Calculated properties

Crystal; System; Theory; Remark; Quadrupole coupling eQVzz/h of ²⁵Mg [MHz]
rock-salt MgO; Zn_Mg, charge +1, spin 1/2, about D2h symmetry, nucleus: Mg with 6 O at 2.07 to 2.13 Å, 2.13 Å from the atom with the most spin, mean of 4 alike; r²SCAN on HSE06 geometries; the sign means little, as η is near 1; 0.91